Computed values

Crystal & Space group & Case & Theory & Remark & Electron band mass [m₀] \\
\hline
KMg$_3$CdP$_3$ & Pmm2, no. 25 & - & DFT-r2SCAN & - & 0.41 \\
Sr$_2$Cu$_2$SSeF$_2$ & P4mm, no. 99 & - & DFT-HSE06 & - & 0.31 \\
Bi5SbS3Te6 & Cm & sheet, 2 layers & DFT (LDA) & doubtful: the gap is so narrow that the bands may be inverted & 0.12 \\
Ga$_4$SiGeSe$_2$ & I$\bar{4}$, no. 82 & - & vdW-DF3-opt1 & - & 0.04 \\
CdZn$_3$STe$_3$ & Cm, no. 8 & - & DFT-r2SCAN & - & 0.14 \\
Cd3Zn3S2Te4 & Pm & - & DFT-PBEsol & doubtful: the gap is so narrow that the bands may be inverted & 0.06 \\
CsKS & P4/nmm, no. 129 & - & DFT-r2SCAN & - & 0.32 \\
InGaSe3 & Cc & - & DFT-r2SCAN & - & 0.16 \\
BaPbAl4S8 & P422 & - & DFT-r2SCAN & - & 1.63 \\
H$_2$MgHgO$_2$F$_2$ & Pm, no. 6 & - & DFT-PBEsol & - & 0.42 \\
ZrSnSe4 & P21/m & - & DFT (LDA) & - & 0.76 \\
HfSnS4 & Imma & - & LAK & - & 0.28 \\
Ba2LuScAu2Te6 & C2/m & - & DFT-PBEsol & doubtful: the gap is so narrow that the bands may be inverted & 0.49 \\
SbSeCl & C2/m & sheet, 4 layers & r²SCAN+D3(BJ) & - & 0.30 \\
BaBi2F12 & P-1 & sheet, 2 layers & r²SCAN+D3(BJ) & - & 1.11 \\
Pb2Mg2TeSSe2 & P-1 & - & DFT-HSE06 & doubtful & 0.37 \\
Al$_5$PSbAs$_3$ & Cm, no. 8 & - & WC & - & 0.32 \\
Sr$_2$BiSbV$_2$O$_{10}$ & P1, no. 1 & - & DFT-r2SCAN & doubtful & 2.48 \\
Te$_2$SeO$_7$ & Pmn2$_1$, no. 31 & - & rVV10 & - & 1.28 \\
BeAg2SiTe3Se & P1, No. 1 & - & DFT-r2SCAN & - & 0.31 \\
Sc6IrO12 & R-3 & - & DFT-r2SCAN & doubtful & 2.90 \\
GaAlNP & Pmc2$_1$, no. 26 & - & DFT-r2SCAN & - & 0.27 \\
Mo3S2SeTe3 & Cm & - & DFT (LDA) & - & 0.60 \\
Cs$_2$InBr$_5$ & I4mm, no. 107 & - & SG4 & - & 0.49 \\
Cs2Mg2Zn6As5P & Fmm2 & - & r²SCAN-L & - & 0.23 \\
Pb$_4$Sn$_2$Mg$_2$Te$_7$S & P1, no. 1 & - & DFT-r2SCAN & - & 0.25 \\
ordered OsSi$_{0.5}$Ge$_{0.5}$ & P2$_1$, no. 4 & - & DFT-r2SCAN & doubtful & 1.35 \\
Ba$_2$Ca$_7$Se$_3$Te$_6$ & Cm, no. 8 & - & DFT-r2SCAN & doubtful & 0.38 \\
RbSrSb & P4/nmm, no. 129 & - & PBEsol+D3(BJ) & - & 0.21 \\
Cs$_2$NaScH$_6$ & Fm$\bar{3}$m, no. 225 & - & DFT-r2SCAN & - & 0.97 \\
InAlSe2 & P-1 & - & TM & - & 0.27 \\
K$_2$Al$_2$As$_2$O & P$\bar{1}$, no. 2 & - & DFT-r2SCAN & - & 0.33 \\